DFT results

Q: What does r2SCAN meta-GGA give for orthorhombic Ti5Au6Al (No. 71)?
A: The nearest neighbours (Au–Al) is 2.58 Å and the nearest neighbours (Ti–Au) is 2.74 Å.

Task: estimate the r2SCAN+U result for monoclinic Ga3UI7 (No. 8).
Answer: magnetisation 0.048 T

Task: estimate the r2SCAN meta-GGA result for alpha-PbAlO(BO3).
Answer: electron density of states mass 2.6 m_e, effective density of conduction states at 300 K 1.1e+20 per cm³, distance to the next conduction band 0.29 eV, hole mass 1.3 m_e, hole density of states mass 1.4 m_e and effective density of valence states at 300 K 4.1e+19 per cm³

Task: estimate the r2SCAN meta-GGA result for FrBe4As3 (P4/mmm).
Answer: hole mass (in the ab plane) 0.26 m_e and hole mass (along c) 3.2 m_e